KLiZnO2 (I-4m2) was studied in r2SCAN+rVV10, where its density equals 3.68 g/cm³, its energy above competing phases equals 33 meV/atom and its cohesive energy equals 3.70 eV/atom. Within r²SCAN, langbeinite-type Rb2Mg2W3O12 is found to have a density of 5.04 g/cm³, an energy above competing phases of 12 meV/atom and a cohesive energy of 5.85 eV/atom. Within r²SCAN, orthorhombic NbNiP (Pnma) is found to have a density of 7.86 g/cm³, an energy above competing phases of -33 meV/atom, a cohesive energy of 5.74 eV/atom and a states at Fermi level of 0.17 per eV per atom. Within r2SCAN+rVV10, trigonal Pb2(BO3)(IO3) (P3) is found to have a density of 6.04 g/cm³, an energy above competing phases of 129 meV/atom and a cohesive energy of 4.36 eV/atom.